Calculated properties

gaseous TiHCl2, name: dichlorohydridotitanium
functional: G0W0@ωB97X-D3(BJ)//ωB97X-D3(BJ)
remark: not checked against measurements
binding energy of occupied level 7, counted from the highest, with levels of like energy grouped: 13.1 eV
binding energy of occupied level 8, counted from the highest, with levels of like energy grouped: 13.7 eV
binding energy of occupied level 9, counted from the highest, with levels of like energy grouped: 13.8 eV
binding energy of occupied level 10, counted from the highest, with levels of like energy grouped: 24.7 eV

gaseous Pt(PF3)4, name: tetrakis(trifluorophosphine)platinum
functional: G0W0@ωB97X-D3(BJ)//ωB97X-D3(BJ)
remark: not checked against measurements
binding energy of occupied level 7, counted from the highest, with levels of like energy grouped: 17.7 eV
binding energy of occupied level 8, counted from the highest, with levels of like energy grouped: 18.8 eV
binding energy of occupied level 9, counted from the highest, with levels of like energy grouped: 19.4 eV
binding energy of occupied level 10, counted from the highest, with levels of like energy grouped: 19.7 eV
binding energy of occupied level 11, counted from the highest, with levels of like energy grouped: 22.8 eV
binding energy of occupied level 12, counted from the highest, with levels of like energy grouped: 22.9 eV

gaseous AsHEt, name: ethylhydridoarsenic
functional: G0W0@ωB97X-D3(BJ)//ωB97X-D3(BJ)
remark: not checked against measurements
binding energy of occupied level 7, counted from the highest, with levels of like energy grouped: 15.0 eV
binding energy of occupied level 8, counted from the highest, with levels of like energy grouped: 15.7 eV
binding energy of occupied level 9, counted from the highest, with levels of like energy grouped: 18.1 eV
binding energy of occupied level 10, counted from the highest, with levels of like energy grouped: 18.9 eV
binding energy of occupied level 11, counted from the highest, with levels of like energy grouped: 20.9 eV
binding energy of occupied level 12, counted from the highest, with levels of like energy grouped: 21.1 eV

gaseous Rh(SiH3), name: (silyl)rhodium
functional: G0W0@ωB97X-D3(BJ)//ωB97X-D3(BJ)
remark: not checked against measurements
binding energy of occupied level 7, counted from the highest, with levels of like energy grouped: 10.8 eV
binding energy of occupied level 8, counted from the highest, with levels of like energy grouped: 11.8 eV
binding energy of occupied level 9, counted from the highest, with levels of like energy grouped: 11.9 eV
binding energy of occupied level 10, counted from the highest, with levels of like energy grouped: 16.9 eV

gaseous AlCl(OEt), name: chloro(ethoxo)aluminium
functional: G0W0@ωB97X-D3(BJ)//ωB97X-D3(BJ)
remark: not checked against measurements
binding energy of occupied level 7, counted from the highest, with levels of like energy grouped: 14.8 eV
binding energy of occupied level 8, counted from the highest, with levels of like energy grouped: 16.1 eV
binding energy of occupied level 9, counted from the highest, with levels of like energy grouped: 16.7 eV
binding energy of occupied level 10, counted from the highest, with levels of like energy grouped: 20.6 eV
binding energy of occupied level 11, counted from the highest, with levels of like energy grouped: 24.2 eV
binding energy of occupied level 12, counted from the highest, with levels of like energy grouped: 24.8 eV

gaseous Ir(chd), name: (1,3-cyclohexadiene)iridium
functional: G0W0@ωB97X-D3(BJ)//ωB97X-D3(BJ)
remark: not checked against measurements
binding energy of occupied level 7, counted from the highest, with levels of like energy grouped: 9.4 eV
binding energy of occupied level 8, counted from the highest, with levels of like energy grouped: 9.7 eV
binding energy of occupied level 9, counted from the highest, with levels of like energy grouped: 10.1 eV
binding energy of occupied level 10, counted from the highest, with levels of like energy grouped: 11.5 eV
binding energy of occupied level 11, counted from the highest, with levels of like energy grouped: 12.3 eV
binding energy of occupied level 12, counted from the highest, with levels of like energy grouped: 12.3 eV

gaseous WOBr, name: bromooxotungsten
functional: G0W0@ωB97X-D3(BJ)//ωB97X-D3(BJ)
remark: not checked against measurements
binding energy of occupied level 7, counted from the highest, with levels of like energy grouped: 12.0 eV
binding energy of occupied level 8, counted from the highest, with levels of like energy grouped: 12.3 eV
binding energy of occupied level 9, counted from the highest, with levels of like energy grouped: 13.4 eV
binding energy of occupied level 10, counted from the highest, with levels of like energy grouped: 13.9 eV
binding energy of occupied level 11, counted from the highest, with levels of like energy grouped: 14.2 eV
binding energy of occupied level 12, counted from the highest, with levels of like energy grouped: 23.9 eV

gaseous NI, name: nitrogen monoiodide
functional: G0W0@ωB97X-D3(BJ)//ωB97X-D3(BJ)
remark: not checked against measurements
binding energy of occupied level 7, counted from the highest, with levels of like energy grouped: 24.7 eV
binding energy of occupied level 8, counted from the highest, with levels of like energy grouped: 26.8 eV

gaseous Co(CO)4, name: tetracarbonylcobalt
functional: G0W0@ωB97X-D3(BJ)//ωB97X-D3(BJ)
remark: not checked against measurements
binding energy of occupied level 7, counted from the highest, with levels of like energy grouped: 15.0 eV
binding energy of occupied level 8, counted from the highest, with levels of like energy grouped: 15.1 eV
binding energy of occupied level 9, counted from the highest, with levels of like energy grouped: 16.1 eV
binding energy of occupied level 10, counted from the highest, with levels of like energy grouped: 16.4 eV
binding energy of occupied level 11, counted from the highest, with levels of like energy grouped: 16.8 eV
binding energy of occupied level 12, counted from the highest, with levels of like energy grouped: 19.1 eV

gaseous Rh(MeCp)(CO), name: carbonyl(methylcyclopentadienyl)rhodium
functional: G0W0@ωB97X-D3(BJ)//ωB97X-D3(BJ)
remark: not checked against measurements; a ground state's spin is unsure
binding energy of occupied level 7, counted from the highest, with levels of like energy grouped: 12.8 eV
binding energy of occupied level 8, counted from the highest, with levels of like energy grouped: 13.1 eV
binding energy of occupied level 9, counted from the highest, with levels of like energy grouped: 13.6 eV
binding energy of occupied level 10, counted from the highest, with levels of like energy grouped: 14.2 eV
binding energy of occupied level 11, counted from the highest, with levels of like energy grouped: 14.6 eV
binding energy of occupied level 12, counted from the highest, with levels of like energy grouped: 14.8 eV

gaseous W(CO)(N2), name: carbonyl(dinitrogen)tungsten
functional: G0W0@ωB97X-D3(BJ)//ωB97X-D3(BJ)
remark: not checked against measurements; a ground state's spin is unsure
binding energy of occupied level 7, counted from the highest, with levels of like energy grouped: 14.5 eV
binding energy of occupied level 8, counted from the highest, with levels of like energy grouped: 14.8 eV
binding energy of occupied level 9, counted from the highest, with levels of like energy grouped: 16.2 eV
binding energy of occupied level 10, counted from the highest, with levels of like energy grouped: 16.7 eV
binding energy of occupied level 11, counted from the highest, with levels of like energy grouped: 17.9 eV
binding energy of occupied level 12, counted from the highest, with levels of like energy grouped: 20.2 eV

gaseous RuCp(SiH3)(CO), name: carbonyl(cyclopentadienyl)(silyl)ruthenium
functional: G0W0@ωB97X-D3(BJ)//ωB97X-D3(BJ)
remark: not checked against measurements
binding energy of occupied level 7, counted from the highest, with levels of like energy grouped: 12.2 eV
binding energy of occupied level 8, counted from the highest, with levels of like energy grouped: 12.4 eV
binding energy of occupied level 9, counted from the highest, with levels of like energy grouped: 13.5 eV
binding energy of occupied level 10, counted from the highest, with levels of like energy grouped: 14.2 eV
binding energy of occupied level 11, counted from the highest, with levels of like energy grouped: 14.9 eV
binding energy of occupied level 12, counted from the highest, with levels of like energy grouped: 15.0 eV

gaseous Si(SiH3)3, name: tris(silyl)silicon
functional: G0W0@ωB97X-D3(BJ)//ωB97X-D3(BJ)
remark: not checked against measurements
binding energy of occupied level 7, counted from the highest, with levels of like energy grouped: 15.1 eV
binding energy of occupied level 8, counted from the highest, with levels of like energy grouped: 17.9 eV
binding energy of occupied level 9, counted from the highest, with levels of like energy grouped: 18.8 eV

gaseous HfCl4(thf), name: tetrachloro(tetrahydrofuran)hafnium
functional: G0W0@ωB97X-D3(BJ)//ωB97X-D3(BJ)
remark: not checked against measurements
binding energy of occupied level 7, counted from the highest, with levels of like energy grouped: 12.5 eV
binding energy of occupied level 8, counted from the highest, with levels of like energy grouped: 12.9 eV
binding energy of occupied level 9, counted from the highest, with levels of like energy grouped: 13.2 eV
binding energy of occupied level 10, counted from the highest, with levels of like energy grouped: 13.4 eV
binding energy of occupied level 11, counted from the highest, with levels of like energy grouped: 13.5 eV
binding energy of occupied level 12, counted from the highest, with levels of like energy grouped: 13.8 eV

gaseous SiH2BrI, name: bromoiodosilane
functional: G0W0@ωB97X-D3(BJ)//ωB97X-D3(BJ)
remark: not checked against measurements
binding energy of occupied level 7, counted from the highest, with levels of like energy grouped: 21.6 eV
binding energy of occupied level 8, counted from the highest, with levels of like energy grouped: 24.7 eV

gaseous TaCl4(dmp), name: tetrachloro(3-dimethylaminopropyl)tantalum
functional: G0W0@ωB97X-D3(BJ)//ωB97X-D3(BJ)
remark: not checked against measurements
binding energy of occupied level 7, counted from the highest, with levels of like energy grouped: 12.3 eV
binding energy of occupied level 8, counted from the highest, with levels of like energy grouped: 12.7 eV
binding energy of occupied level 9, counted from the highest, with levels of like energy grouped: 12.9 eV
binding energy of occupied level 10, counted from the highest, with levels of like energy grouped: 13.1 eV
binding energy of occupied level 11, counted from the highest, with levels of like energy grouped: 13.4 eV
binding energy of occupied level 12, counted from the highest, with levels of like energy grouped: 13.7 eV